| formula | symmetry | case | functional | remark | result |
|---|---|---|---|---|---|
| amorphous In-Zn oxide (In:Zn = 5:1) | - | O atom (bonded to 4 In at 2.10 to 2.33 Å), defect-free, quenched sample 4 | LAK on r2SCAN geometries | such values missed their lab check; a learned potential made the glass | ¹⁷O quadrupole coupling constant (C_Q) 1.55 MHz |
| OZn | - | nitrogen-on-oxygen substitution neighboring a nitrogen-on-oxygen substitution, charge -1, Cs symmetry | RPBE at r2SCAN's lattice | - | mean N–Zn distance over 4 neighbors of the defect N with the shorter nearest-Zn distance 1.931 Å; mean bond length d_N–Zn over 4 bonds of the defect N whose shortest bond to Zn is the longer of the two 1.928 Å |
| bare Mo(110) | - | ordered monolayer of the thiol C6H6S (R-SH → RS* + ½ H2, R = phenyl) | optB88-vdW on rev-vdW-DF2 geometries | not checked against measurements; a small difference, which magnifies errors; at one density or more, a ring has leant over, and binds through its carbons | incremental reaction energy per added molecule (3.58 → 4.09 nm⁻², negative if exothermic) -2.0 eV |
| H-terminated Ge(001)-(2×1) | - | reaction AsH3(g) + H* → AsH2* + H2(g) (exchange with a surface group; the two bonds swap partners) at a surface Ge atom, 2.56 nm² cell | rev-vdW-DF2//r2SCAN+rVV10 | not checked against measurements | adsorption energy of the reactant before it reacts (negative values mean binding) -0.19 eV; energy of reaction between isolated reactants and isolated products -0.56 eV; energy change from separated reactants to products still adsorbed on the surface -0.59 eV; desorption energy of the gas-phase product 0.03 eV |
| amorphous Ga2O3 | - | Ga atom (bonded to 4 O; to 5 O without the defect; 2.46 Å from the defect) at interstitial H (charge +1; as a hydroxyl; nearest metals Ga at 2.4 Å, Ga at 2.5 Å, Ga at 2.7 Å, Ga at 3.0 Å and Ga at 3.5 Å) | r2SCAN meta-GGA | not checked against measurements; a learned potential made the glass; includes a lasting rearrangement of the glass; without the cell's charged background, about 0.2 eV higher per unit of positive charge; with the core hole its sign may differ | ΔE<sub>B</sub>(Ga 1s, initial state) with respect to the pristine-film Ga average -0.01 eV; initial-state gallium 1s core-electron binding energy minus that of the same atom without the defect 0.11 eV |
| corundum (Al<sub>2</sub>O<sub>3</sub>) | - | yttrium-on-aluminum substitution neighboring a vacancy on the oxygen sublattice, net spin 0 μB at charge 0 and 1 μB at charge -1 | HSE06 hybrid DFT | such energies were too low in their lab check | vertical optical transition energy for electron ionization at q = -1 2.45 eV; vertical luminescence energy for valence-band hole capture, initial defect charge -1 5.67 eV |
| amorphous multicomponent oxide with In, Ga and Zn cations in a mole ratio of 1:4:1 | - | hydroxyl's O at interstitial H (charge +1) | LAK with a full core hole on r2SCAN geometries | such values missed their lab check; a learned potential made the glass; some sites include a lasting rearrangement of the glass | photon energy at which the O K-edge absorption cross-section rises to 0.25 Mb (mean of 32 sites, 1 eV broadening, calibrated on the experimental ZnO peak) 533.81 eV; lower end of the range of oxygen K-edge onsets across 32 sites (defined at 0.25 Mb, 1 eV spectral broadening, energy axis calibrated with the measured ZnO peak) 532.88 eV; highest O K-edge XAS onset energy among 32 sites (at a cross section of 0.25 Mb, broadened by 1 eV, aligned to the experimental ZnO peak) 534.49 eV; standard deviation (1σ) of the O K-edge absorption onset over 32 sites 0.34 eV; ⟨E<sub>onset</sub>⟩ of the O K edge (mean of 7 sites coordinated to 2 Ga, σ<sub>abs</sub> = 0.25 Mb, broadening 1 eV, aligned to exp. ZnO peak) 534.00 eV; mean O K-edge leading-edge position at 0.25 Mb for the 6 sites with 1 Ga and 1 Zn in the first coordination shell (1 eV broadening, calibrated to the experimental ZnO peak position) 533.91 eV |
| the reaction Zr(CH3)2Cp2* + H* → Zr(CH3)Cp2* + CH4* on Si-terminated ZrSi2(021) (axes c < a < b) | - | - | r2SCAN+rVV10//rev-vdW-DF2 | this method puts whole depositions too far uphill | reaction energy with each species adsorbed separately -0.32 eV |
| SiH2(NEt2)2 adsorbed on Si(100)-(2×1), with one NH2 and one H on each dimer, and every NH2 on the same side of the row | - | coverage 0.42 per nm², intact | HSE06-D3//r2SCAN+rVV10 | not checked against measurements | adsorption energy (negative if bound) -0.76 eV |
| GaN | - | manganese-on-gallium substitution, charge +2, 2 unpaired electrons, no free-carrier scattering, 1e20 defects/cm³, 300 K, relaxation-time approximation | r2SCAN + T-matrix and Boltzmann transport | this method missed its lab check on dopants that give free carriers; the defect's scattering is probably a little low; leaves out scattering by the defect's spin or reorientation; the change in the bonds probably reaches beyond the atoms calculated | frequency below which phonons contribute 50% of κ<sub>L</sub> 2.3 THz; mean free path below which phonons carry 50% of the heat 850 nm |
| diffusion of the pair of substitutional Ni and a vacancy on Si sites along the (114)[1-10] symmetric tilt grain boundary in C11b MoSi2 | - | - | DFT (PBEsol) | not checked against measurements; may be too low, as the bulk's cell is small | defect segregation energy, E<sub>seg</sub>, from the MoSi<sub>2</sub> bulk to the boundary (negative for attraction) -5.33 eV |
| surface-fluorinated rutile TiO<sub>2</sub>(110) with F coverages of 5.2 nm⁻² (terminal) and 5.2 nm⁻² (bridging) | - | etch step *TiF2 + *O + HF(g) + H2O(g) → *TiF2-F + *O-H + H2O(g) (HF splitting its H-F bond over TiF2 and O, with H2O as the proton's relay), at a site where one Ti atom starts bonded to O at 1.86, O at 1.90, O at 1.90, O at 2.02, F at 1.97, F at 1.97 Å, 1.15 nm² cell | rev-vdW-DF2//r2SCAN+rVV10 | not checked against measurements; sensitive to the slab's thickness; the surface is metastable, as it has a lower form | ΔE<sub>co</sub>-ads of the two molecules prior to reaction (negative means binding) -0.73 eV; E<sub>rxn</sub>, isolated reactants to isolated products 0.61 eV |
| amorphous In-Ga-O with In:Ga = 1:1 | - | O atom (bonded to 3 In and 1 Ga; 3.98 Å from the defect) at interstitial H (charge +1; as a hydroxyl; nearest metals In at 2.7 Å, In at 2.7 Å, In at 2.8 Å, Ga at 3.0 Å and Ga at 3.4 Å) | HSE06 on r2SCAN geometries | such values missed their lab check; a learned potential made the glass | ¹⁷O quadrupole coupling constant (C_Q) -2.62 MHz |
| aqueous cleavage of the Si-O bond of SiH(SiH3)2-OH (a cluster model of silicon) by OH⁻ | - | 3 further explicit waters, etchant at 1 mol/L, associative path | r2SCAN-D4/SMD//B3LYP-D4 | this method missed its lab check | activation free energy at 25 °C (largest rise from the reactants or any earlier minimum) 53.0 kJ/mol; decadic logarithm of the Eyring–Polanyi rate per bond in s⁻¹ at 25 °C with etchant at 1 mol dm⁻³ 3.5 |
| (101)-oriented alpha-cristobalite SiO<sub>2</sub> with 4.9 Q3 Si-OH surface sites per nm² | - | band of the symmetric C-H stretch of CH2 bonded to two C (one mode per cell) at the reacting site before the step O-Ru(EtCp)* + N2H4 → O-Ru(NHNH2)* + EtCpH (earlier: Ru(EtCp)(dmpd) binds at O-H and loses dmpd as Hdmpd; dmpd = 2,4-dimethylpentadienyl), 1.6 nm² cell | rev-vdW-DF2 | not checked against measurements | IR intensity per cell with the field normal to the surface 1.1 km/mol |
| bilayer of H-MoSTe (S-Mo-Te from the bottom) in AbA CbC stacking | - | sites lettered from the bottom, anions in capitals | optB86b-vdW | not checked against measurements; rough, as the gap is nearly or fully closed; sensitive to the choice of valence shells | ΔE<sub>tot</sub> w.r.t. AbA BaB stacking 24.42 meV per unit cell; interlayer spacing d (between the facing atomic planes) 3.304 Å |
| HfSiO4 | I41/amd | Bi on Hf's site, charge -1, atom: O with 1 Si at 1.60 Å, 1 Hf at 2.15 Å and 1 Bi at 2.28 Å, 2.3 Å from the defect | HSE06 ΔSCF on r2SCAN geometries | such values missed their lab check | O 1s core-level shift relative to the perfect crystal -0.76 eV |
| bare Pt(111) | - | C atom (in C4H10AlO; bonded to H, O and 2 C) of the adsorbed product of the step AlMe2(OiPr) → AlMe(OiPr)* + Me*, coverage 0.94 per nm² | r2SCAN on r2SCAN+rVV10 geometries | the program warned about the relaxation's electronic state; the product may have lower forms | ground-state QTAIM charge of C 0.47 e; QTAIM charge of C in the presence of the core hole, including the hole's charge -0.58 e; change in adsorbate Bader electron population from the ground state to the core-hole state (overestimates electron transfer) 0.46 |
| amorphous Ga-Zn-O with Ga:Zn = 1:2 | - | O atom (neighbours Zn at 1.93 Å (which has 4 O), Zn at 1.94 Å (4 O), Zn at 1.96 Å (4 O), Zn at 2.05 Å (5 O); 2.56 Å from the defect) at an O vacancy (charge 0; the missing O was bonded to 1 Ga and 3 Zn; nearest metals Ga at 1.4 Å, Zn at 1.6 Å, Zn at 2.2 Å, Zn at 2.3 Å and Zn at 3.2 Å) | r2SCAN with half a core hole | such values missed their lab check; a learned potential made the glass | ΔE<sub>onset</sub> (O K-edge XAS, relative to the same atom without the defect) -0.26 eV; ΔE<sub>centroid</sub> (O K-edge XAS, relative to the same atom without the defect) -0.21 eV |
| chlorine loss from adsorbed Si<sub>2</sub>Cl<sub>6</sub> (Si<sub>2</sub>Cl<sub>6</sub>* → SiCl<sub>2</sub>SiCl<sub>3</sub>* + Cl*) on the Ni/Si-terminated NiSi(010) slab with bulk axes b < a < c | - | - | optB88-vdW//rev-vdW-DF2 | the same calculation in rev-vdW-DF2 missed its lab check; DFT didn't follow the whole path | forward barrier E<sub>a</sub>,fwd, referenced to the adsorbed reactant 0.35 eV; apparent activation energy relative to the gas-phase reactant -0.36 eV |
| amorphous multicomponent oxide with In, Ga and Zn cations in a mole ratio of 1:3:2 | - | O atom (neighbours Ga at 1.94 Å (which has 4 O), Zn at 1.98 Å (4 O), Ga at 1.99 Å (6 O); 2.19 Å from the defect) at an O vacancy (charge 0; the missing O was bonded to 3 Ga; nearest metals Ga at 1.6 Å, Ga at 2.5 Å, Zn at 2.6 Å, Ga at 2.6 Å and Ga at 3.3 Å) | LAK with a full core hole on r2SCAN geometries | such values missed their lab check; a learned potential made the glass | ΔE<sub>onset</sub> (O K-edge XAS, relative to the same atom without the defect) 0.32 eV; ΔE<sub>centroid</sub> (O K-edge XAS, relative to the same atom without the defect) -0.02 eV |
| amorphous Ga-Zn-O with Ga:Zn = 5:1 | - | Ga atom (neighbours O at 1.87, 1.93, 1.98 and 2.10 Å; H at 1.54 Å; nearest metal Ga at 2.89 Å; 1.54 Å from the defect) at an O vacancy holding one H (charge -1; as H on metal; the missing O was bonded to 3 Ga; nearest metals Ga at 1.6 Å, Ga at 1.7 Å, Ga at 2.2 Å, Ga at 3.2 Å and Ga at 3.3 Å) | HSE06 ΔSCF on r2SCAN geometries | not checked against measurements; a learned potential made the glass; metals trap two of the electrons; without the cell's charged background, about 0.2 eV higher per unit of positive charge | ΔE<sub>B</sub>(Ga 2p) with respect to the pristine-film Ga average -0.17 eV |
| vacant N site near the boundary between HfO<sub>2</sub> and GaN(0001) | - | 0.9 Å into the GaN from interface 2, the N face, (000-1), of GaN against HfO2, at a site bonded to 3 Ga + 1 Hf | HSE06 hybrid DFT | one site in one model; shallow levels aren't counted; the defect moves or rebonds away from this site; includes a wider rearrangement of the stack | preferred charge state in the p-type limit (Fermi level at the GaN VBM) 3 e; equilibrium charge state with E<sub>F</sub> at the conduction band edge of GaN -1 e |
| near-interface V_Al, SiO<sub>2</sub> on the polar faces of Al<sub>0.25</sub>Ga<sub>0.75</sub>N | - | 3.9 Å into the Al0.25Ga0.75N from interface 2, the N face, (000-1), of Al0.25Ga0.75N against SiO2, at a site bonded to 4 N | HISS | one site in one model; not converged with the cell's size; the same calculation in HSE06 missed its lab check | effective correlation energy U (negative for negative-U behavior), charge state -1 -0.03 eV |
| amorphous In-Zn-O with In:Zn = 1:1 | - | O atom (bonded to 3 In; 3.80 Å from the defect) at an O vacancy with one H 2.2 Å away (charge -1; as H on metal; the missing O was bonded to 2 In and 1 Zn; the metals nearest to the vacant site are In at 1.6 Å, In at 1.8 Å, Zn at 2.3 Å, In at 3.2 Å and In at 3.3 Å) | LAK on r2SCAN geometries | such values missed their lab check; a learned potential made the glass; the structure isn't a minimum in HSE06; it may ionize in a larger cell; metals trap two of the electrons, and in HSE06 such forms are almost never as stable as charge +1 | ¹⁷O quadrupole coupling constant (C_Q) 5.04 MHz |
| CHOH adsorbed on Ir(111) with a precoverage of 5.8 CH<sub>3</sub>C nm⁻² | - | 1.03 nm² cell | rev-vdW-DF2 | - | net atoms-in-molecules (AIM) charge of the adsorbate -0.16 e; ΔΦ<sub>ads</sub> 0.09 eV; harmonic ν<sub>max</sub> of the adsorbate 3207 1/cm |
| 2H-S<sub>2</sub>W | P6<sub>3</sub>/mmc, no. 194 | molybdenum-on-tungsten substitution neighboring a hydrogen interstitial defect, 2H polytype, at the measured lattice, charge -1, Cs symmetry | DFT (PBEsol) | - | length of the defect's H-S bond 1.513 Å |
| InGaZnO4 | P2/m | Li on Zn's site next to Li on Zn's site, Ga and Zn ordered in rows, charge -1, spin 1/2, about Cs symmetry, nucleus: Ga with 5 O at 1.88 to 2.12 Å, 1.89 Å from the atom with the most spin | DD-PBE0 on HSE06 geometries | the isotropic part lacks core polarization | gallium-69 contact hyperfine constant -102 MHz; axial hyperfine coupling constant b of ⁶⁹Ga (with A∥ = a + 2b) -1.03 MHz |
| Al | Fm-3m, no. 225 | kink on the close-packed B-type step (triangular microfacet) on the (111) surface, unreconstructed, from the vicinal (17 19 9) surface with kinks 12.8 Å apart and terraces 8.2 Å wide | DFT (PBEsol) | the same calculation in r2SCAN+rVV10 missed its lab check; not converged with the slab's thickness or the k-mesh | kink energy 67 meV; average distance between independent, thermally generated kinks as estimated at 25 °C 2.2 nm; average distance between independent, thermally generated kinks as estimated at 200 °C 1.0 nm; average distance between independent, thermally generated kinks as estimated at 400 °C 0.74 nm |
| SiHF adsorbed on CoSi<sub>2</sub>(110) exposing both Co and Si atoms | - | - | rev-vdW-DF2 | - | d(Si_ads–Co_surf), shortest 2.23 Å; d<sub>min</sub>(Si_ads-Si_surf) 2.40 Å; d(F–Si) in the adsorbate 1.62 Å; d(Si–H) in the adsorbate 1.49 Å |
| pre-reaction complex of the gas-phase oxidative addition RhCl3 + H2O → RhH(OH)Cl3 | - | S = 0 | PW6B95-D3(BJ)//ωB97X-D3(BJ) | not checked against measurements; a ground state's spin is unsure | relative enthalpy at 298 K (vs. separated reactants) -92.9 kJ/mol |
| monoclinic HfO<sub>2</sub> | - | vanadium-on-hafnium substitution, charge -1, spin 1, about C1 symmetry | DD-PBE0 on HSE06 geometries | - | spin population summed over all Hf atoms 0.02 electrons; spin population summed over all O atoms 0.09 electrons; spin population summed over all V atoms 1.89 electrons |